Calculated properties

[r²SCAN on r²SCAN+rVV10 geometries] hydrogenated amorphous silicon carbonitride (SiCN:H) with 21% H (modelled as Si46N32C26H28), one CO molecule, at one cell's bottleneck, in a ring of 9 Si, 4 C and 5 N atoms, centred 1.4 Å from the nearest atom of the undisturbed glass, closest contact O to H 1.93 Å (remark: not checked against measurements; the glass is a bond-switching model; for the intact gas, which may also react with the glass): E_TS − E_gas for permeation (TS: highest point of the easiest path through the glass, gas: free-gas reference state) = 2.36 eV, E_a for diffusion (highest transition state on the easiest route through the glass vs. the most stable site) = 1.95 eV